First-principles data

HSE06 gives Na on Ga's site in beta-Ga2O3 (space group C2/m) (site 4i at 0.34 0 0.19) a zero phonon line (electron capture at charge -1) of 2.74 eV, a relaxation energy (electron capture at charge -1) of 1.23 eV, a mean phonon energy (electron capture at charge -1) of 53 meV, a lower bound on the Huang Rhys factor (electron capture at charge -1) of 23.1, a classical barrier to nonradiative capture (electron capture at charge -1) of 0.46 eV and an emission peak if radiative (electron capture at charge -1) of 1.51 eV.

r2SCAN predicts that the Dy2 Ni1 Sn6 (001) surface (space group Cmmm, no. 65) (terminated by half a plane of Dy2Sn2 over NiSn4) has a work function of 3.38 eV.

r2SCAN predicts that the (100) surface of TiWCu (space group P4/nmm) (ending in TiWCu over TiWCu) has a tensile surface stress averaged over directions of 2.6 N/m.

r²SCAN+U predicts that a configurationally random alloy of CaZr0.625V0.375O3 (space group Pnma, no. 62) has a mean sizes of spin moments in atomic spheres (V) of 0.77 μB.

r²SCAN+rVV10 with HSE06 band edges gives the point defect K_Ba in Ba1 Ca1 Mg1 P1 Sb1 (space group Cmc2_1, no. 36) a transition level above valence band (0/-1) of 0.04 eV and a transition level below conduction band (0/-1) of 1.26 eV.

r2SCAN gives a configurationally random alloy of Rh0.5Ni0.5Al (space group Pm-3m, no. 221) a formation energy of -0.89 eV/atom.

r2SCAN gives the point defect v_V (q = 0) in Al20 V2 Y1 (space group Fd-3m, no. 227) (in the vanadium-rich limit) a unrelaxed formation energy of 2.23 eV and a change of net moment of 0.0 μB.

r2SCAN gives the (10-12) surface of PrAuSn (space group P63/mmc) (ending in AuSn over 2 Pr) a work function of 3.29 eV.

r2SCAN gives the point defect V_Au (q = 0) in Ag1 Au2 Sc3 (space group P4/mmm, no. 123) (in the gold-rich limit) a formation energy of 2.14 eV.

DD-RSH-CAM gives the point defect Zn_C in 4H-silicon carbide (space group P6_3mc, no. 186) (Wyck. 2b, frac. coords. 1/3 2/3 0.44) (remark: further charges may be stable) an emission width at 300 K (hole capture at charge 0) of 0.39 eV.

r²SCAN+rVV10 with HSE06 band edges gives the point defect Si_Sb in barium hexafluoroantimonate (space group P-1, no. 2) (remark: further charges may be stable) a unpaired electrons (charge 0) of 1 and a unpaired electrons (charge -1) of 0.00.

HSE06 predicts that the F6 Pd1 Sr1 Zn1 (10-11) surface (space group P312, no. 149) (terminated by F over F and Zn, from the bulk band edges) has an electron affinity of 4.00 eV.

DD-RSH-CAM gives the point defect C_O in magnesium pyrosulfate (space group P-1, no. 2) (2i site at (0.22, 0.52, 0.86)) a transition level above valence band (+2/+1) of 4.11 eV, a transition level below conduction band (+2/+1) of 7.33 eV, a transition level above valence band (+1/0) of 5.29 eV, a transition level below conduction band (+1/0) of 6.15 eV, a transition level above valence band (0/-1) of 5.73 eV and a transition level below conduction band (0/-1) of 5.72 eV.

r²SCAN+rVV10 predicts that the Ba5 Bi3 (0001) surface (space group P6_3/mcm, no. 193) (terminated by half a plane of Ba over Ba3Bi3, from the bulk band edges) has an ionization energy of 2.18 eV.

PBE0 predicts that the Si_Ga–Sn_Ga complex in IGZO (space group P2/m, no. 10) (ordered alloy phase) has a binding energy (positive if they attract) (Si_Ga(+1) + Sn_Ga(+1) → Si_Ga–Sn_Ga(+2)) of -0.32 eV.

r²SCAN with HSE06 band edges gives O vacancy in M'-LuTaO4 (space group P2/c) (site 4g at 0.27 0.43 -0.0) (remark: further charges may be stable) a zero phonon line (hole capture at charge 0) of 3.75 eV, a relaxation energy (hole capture at charge 0) of 0.98 eV, a mean phonon energy (hole capture at charge 0) of 52 meV, a lower bound on the Huang Rhys factor (hole capture at charge 0) of 18.9, a classical barrier to nonradiative capture (hole capture at charge 0) of 1.95 eV and an emission peak if radiative (hole capture at charge 0) of 2.77 eV.

DD-RSH-CAM predicts that the point defect H_i in Ge1 Sn1 Te2 (space group R3m, no. 160) has a transition level above valence band (0/-1) of 0.00 eV and a transition level below conduction band (0/-1) of 0.19 eV.

r²SCAN with HSE06 band edges gives F on S's site in Mg4P6N12S (space group I-43m) (in the growth that favours it most) a formation energy with Fermi level in mid gap of 0.70 eV.

r2SCAN gives the Cu1 Gd1 (110) surface (space group Pm-3m, no. 221) (terminated by Cu1 Gd1 over Cu1 Gd1) a moment within spheres of topmost atoms (Gd) of 7.23 μB.

HSE06 gives the point defect Ge_Be in chalcopyrite BeGeAs2 (remark: further charges may be stable) a transition level above valence band (+2/+1) of 1.17 eV, a transition level below conduction band (+2/+1) of 0.13 eV, a transition level above valence band (+1/0) of 1.26 eV and a transition level below conduction band (+1/0) of 0.03 eV.

r²SCAN+rVV10 predicts that Au3 Ba8 Zn1 (space group R-3m, no. 166) has a layer strain when freed of 0.9 %, a layer spacing in the crystal of 7.37 Å and a shortest contact between layers of 4.67 Å.

r²SCAN with HSE06 band edges gives the point defect Sb_Te in wurtzite beryllium telluride (under the most favorable growth conditions for the defect) a formation energy with Fermi level at valence band top (charge 0) of 1.41 eV and a formation energy with Fermi level at valence band top (charge -1) of 1.65 eV.

r2SCAN gives the (110) surface of Ca2Ge7O16 (space group P-4b2) (ending in 4 O over 2 Ge) a surface energy of 1.08 J/m2.

r²SCAN with HSE06 band edges gives the point defect Ti_i in cubic Zn2Ti3O8 (under the most favorable growth conditions for the defect) (remark: further charges may be stable) a formation energy with Fermi level in mid gap of -3.66 eV.